Calculated properties

According to HSE, K2FeP2O6 (space group No. 12) has a calculated band gap of 4.05 eV.
According to r²SCAN, Y3Ag2Al9 (space group Immm) has a calculated band gap of 0.00 eV.
According to HSE, rock-salt YAs has a calculated band gap of 0.00 eV.
At the r²SCAN level, ordered Ti3Ga1.5Al0.5 (space group No. 11) shows a calculated band gap of 0.00 eV.
According to HSE, NaLiHgBr4 (space group No. 74) has a calculated band gap of 2.91 eV.
According to HSE, La4NbN5 (space group I4) has a calculated band gap of 0.00 eV.
At the r²SCAN level, La2Pd6Al (space group No. 166) shows a calculated band gap of 0.00 eV.
According to HSE, Ba2PuO5 (space group C2/c) has a calculated band gap of 2.70 eV.
According to HSE, Na5Np3O12 (space group No. 189) has a calculated band gap of 0.00 eV.
According to HSE, Sr6Os2ON6 (space group R-3) has a calculated band gap of 0.45 eV.
According to HSE, K3Sn(HF2)F6 (space group No. 15) has a calculated band gap of 7.81 eV.
At the r²SCAN level, TlBa7(BO3)6 (space group R-3) shows a calculated band gap of 0.00 eV.